Calculated properties

Within optB86b-vdW, a Se_{P} center (next to 3 Pd) in La₂PtPdP₂ (P6̄m2) (1 of 8 replaced) is found to have a density of states within about 0.4 eV of the Fermi level of 0.491 states/eV per atom.
Within MVS, Ir₄NiCuGa₂ (P4/mmm) is found to have a density of states within about 0.4 eV of the Fermi level of 0.572 states/eV per atom, a spin polarisation near the Fermi level of -29.30 % and a largest spin moment on one atom of 1.040 μB.
A Co_{Pt}⁰ center (site 1 of 5) in VCoPt₁₄ (P4/mmm) (32 atoms/cell) was studied in DFT (PBEsol), where its density of states within about 0.4 eV of the Fermi level equals 1.240 states/eV per atom, its spin polarisation near the Fermi level equals -15.51 %, its net spin moment of the cell equals 9.949 μB and its largest spin moment on one atom equals 2.092 μB.
A Si_{Ga} center in La₂GaAl₅ (Amm2) (1 of 4 replaced) was studied in DFT (r2SCAN), where its density of states within about 0.4 eV of the Fermi level equals 0.294 states/eV per atom.
NbW₃Co₃NiGe₄ (Pm) was studied in hybrid DFT (HSE06), where its density of states within about 0.4 eV of the Fermi level equals 0.360 states/eV per atom and its energy of mixing from NbW3Ni4Ge4 and NbW3Co4Ge4 in the Pm structure equals 6.868 meV/atom.
Within BEEF-vdW, LuZrCoNiAl (Pmm2) is found to have a density of states within about 0.4 eV of the Fermi level of 0.899 states/eV per atom.
PdCuO₂ (R3̄m) was studied in DFT (r2SCAN), where its density of states within about 0.4 eV of the Fermi level equals 0.752 states/eV per atom.
A Ru_{Co} center in Fe₆Co₂PdNi₃ (P2/m) (1 of 4 replaced) was studied in MGGAC, where its density of states within about 0.4 eV of the Fermi level equals 0.757 states/eV per atom, its spin polarisation near the Fermi level equals -55.70 %, its net spin moment of the cell equals 44.87 μB and its largest spin moment on one atom equals 2.980 μB.
An Oᵢ⁰ center in Sc₃SiC (Pm3̄m) (40 atoms/cell) was studied in DFT (PBEsol) (remark: doubtful: the cells may differ in a second way, such as a distortion that only some of them made, so their differences needn't come from the stated change), where its density of states within about 0.4 eV of the Fermi level equals 0.470 states/eV per atom.
Within DFT (LDA), Ta₂W₄CN₅ (P3m1) is found to have a density of states within about 0.4 eV of the Fermi level of 0.336 states/eV per atom.
TaNb₂W₈ (C2/m) was studied in r2SCAN+rVV10, where its density of states within about 0.4 eV of the Fermi level equals 0.403 states/eV per atom.
A V_{Zn}⁰ center (site 3 of 3) in Mn₂Zn₅Ga (Pbam) (32 atoms/cell) was studied in DFT (PBEsol), where its density of states within about 0.4 eV of the Fermi level equals 0.513 states/eV per atom, its spin polarisation near the Fermi level equals -13.67 %, its net spin moment of the cell equals 19.74 μB and its largest spin moment on one atom equals 2.703 μB.